* Au₂ScMg (Fm3̄m), (1 1 0)-oriented surface, 14.0 Å film: HSE06 calculated band gap 0.00 eV
* Cu₂Y₂O₅ (C2/m), (1 0 0)-oriented surface, 11.5 Å film: vdW-DF3-opt2 calculated band gap 0.00 eV
* TiBaS₄ (C2/c): HSE06 calculated band gap 2.20 eV
* Ru₃Mo₂W (P6̄m2): GAM calculated band gap 0.00 eV
* Fe₂Ge, film, in (110) orientation,, about 11 Å thick, with Ru for the outermost Fe: HSE06 calculated band gap 0.00 eV
* FeAs₄ (C2/m), (1 1 0)-oriented surface, 10.5 Å film: r2SCAN+rVV10 (remark: doubtful: the gap is so narrow that the bands may be crossed or inverted) calculated band gap 0.03 eV
* Sn₂CaP₂ (R3̄m): HSE06 calculated band gap 0.00 eV
* Ag₂SiTe₃ (Cm): HSE06 calculated band gap 0.00 eV
* Mg₂BN₂Br, film, in (010) orientation,, about 10 Å thick: HISS calculated band gap 4.04 eV
* K4ZnSb2 (R-3m), (10-10) surface, 8.6 Å film: HSE06 calculated band gap 0.89 eV
* pyrite-type iron ditelluride (Pa3̄), (0 0 1)-oriented surface, 12.4 Å film: PBEsol+DMFT calculated band gap 0.00 eV [measured: bulk FeTe2 (Pnnm): band gap = 0.92 eV (thermal gap)]
* BaMgZn2Ga2 (P-3m1), (11-20) surface, 8.8 Å film: HSE06 calculated band gap 0.00 eV